Computed values

triclinic C7H6ClNO4S (P-1) by r²SCAN+rVV10 -> electrons per atom (filled shells, C 2p) 2.9, band centre from the valence band top (filled shells, C 2p) -4.45 eV, electrons per atom (filled shells, H 1s) 0.7, band centre from the valence band top (filled shells, H 1s) -5.14 eV, electrons per atom (filled shells, O 2p) 4.6, band centre from the valence band top (filled shells, O 2p) -2.75 eV